eta-AuSn4 (space group #68), +3% strain along [100], no Poisson relaxation | MACE-MPA-0 (machine-learned potential) | strain energy: 4.814 meV per atom | uniaxial normal stress (compression negative): 1.881 GPa
GaAl3As3Sb (space group #156), -2.4% (0001) biaxial strain | PET-MAD-S 1.6 (machine-learned potential) | strain energy: 12.88 meV per atom | mean in-plane stress (negative in compression): -3.622 GPa
InGa2AlSb2As2 (space group Cm), -1% uniaxial strain along [001] | r²SCAN | strain energy: 0.788 meV per atom | uniaxial normal stress (compression negative): -0.926 GPa
Al5PBi2Sb2 (space group R3m), +1.6% biaxial strain in the (0001) plane, other dimensions held | DFT-LDA | strain energy: 5.617 meV per atom | mean in-plane stress (negative in compression): 1.970 GPa
Mg3MoP4 (space group #31), uniaxial strain ∥ [100]: +1% | r²SCAN | strain energy: 0.324 meV per atom | uniaxial normal stress (compression negative): 0.445 GPa
AlInWO6 (space group P312), +1% biaxial strain in the (10-10) plane | GGA-PBEsol | strain energy: 2.602 meV per atom | mean in-plane stress (negative in compression): 3.924 GPa
SrCu2O2 (space group #141), uniaxial strain ∥ [110]: -0.8% | rigid-ion Morse (force field) (remark: doubtful: it relaxed to a cell whose proportions differ from the given one's by over 8%) | strain energy: 0.132 meV per atom | uniaxial normal stress (compression negative): -0.380 GPa
ordered Sc0.2Al0.8N (space group #119), uniaxial strain ∥ [100]: -2.25% | PET-MAD-S 1.6+D3(BJ) (machine-learned potential) | strain energy: 5.489 meV per atom | uniaxial normal stress (compression negative): -7.198 GPa
zinc-blende boron nitride, shear strain of +2.25% between the [110] and [001] directions | DFT-LDA | strain energy: 4.320 meV per atom | σ_shear: 10.75 GPa
ZnCdSn2P3As (space group #1), +2% (001) biaxial strain | GGA-PBEsol | strain energy: 5.187 meV per atom | mean in-plane stress (negative in compression): 1.675 GPa
GaAl4N2P3 (space group I-4m2), -2.4% biaxial strain in the (001) plane | PET-OMat-S (machine-learned potential) | strain energy: 8.656 meV per atom | mean in-plane stress (negative in compression): -3.745 GPa
ordered Bi2Te1.5S1.5 (space group #31), shear strain of +0.75% between the [010] and [100] directions | r²SCAN+D3(BJ) | strain energy: 0.009 meV per atom | σ_shear: 0.014 GPa
W2AuPd3 (space group #25), +2.4% strain along [001], no Poisson relaxation | CHGNet 0.3.0 (machine-learned potential) | strain energy: 6.680 meV per atom | uniaxial normal stress (compression negative): 5.354 GPa
Ge3Ga3Sb3SeS2 (space group #157), uniaxial strain ∥ [11-20]: +2% | rVV10 | strain energy: 2.021 meV per atom | uniaxial normal stress (compression negative): 1.187 GPa
Sr3PdAs4 (space group #71), +2.4% (001) biaxial strain | HSE12s | strain energy: 9.265 meV per atom | mean in-plane stress (negative in compression): 2.210 GPa
TaPtSe3Te (space group Cm), -3.6% biaxial strain in the (100) plane | rVV10 | strain energy: 23.20 meV per atom | mean in-plane stress (negative in compression): -4.375 GPa
thorianite (thorium oxide), uniaxial strain ∥ [111]: -1.5% | GGA-PBEsol | strain energy: 2.264 meV per atom | uniaxial normal stress (compression negative): -3.249 GPa
L12 TaRh3, uniaxial strain ∥ [001]: -1.2% | PET-OMAD-S (machine-learned potential) | strain energy: 1.929 meV per atom | uniaxial normal stress (compression negative): -3.573 GPa
Rb3NbSeTe3 (space group #160), +2.4% (0001) biaxial strain | PET-MAD-S 1.6 (machine-learned potential) | strain energy: 2.820 meV per atom | mean in-plane stress (negative in compression): 0.428 GPa
cristobalite-type germanium oxide (space group #92), uniaxial strain ∥ [100]: +0.75% | r²SCAN-L | strain energy: -0.268 meV per atom | uniaxial normal stress (compression negative): 0.274 GPa
Sc2ZnGeO6 (space group #146), shear strain of +3.6% between the [11-20] and [1-100] directions | GGA-PBEsol | strain energy: 3.071 meV per atom | σ_shear: 2.520 GPa
CuNb2S5O (space group P1), +4.5% uniaxial strain along [010] | PET-OMAD-S (machine-learned potential) | strain energy: 6.260 meV per atom | uniaxial normal stress (compression negative): 2.206 GPa
layered lithium cobaltate (space group #166), uniaxial strain ∥ [1-100]: +2.4% | PBEsol+U | strain energy: 4.467 meV per atom | uniaxial normal stress (compression negative): 7.977 GPa
Mg2AgAlSe4 (space group #121), +0.8% (001) biaxial strain | DFT-LDA | strain energy: 0.471 meV per atom | mean in-plane stress (negative in compression): 0.397 GPa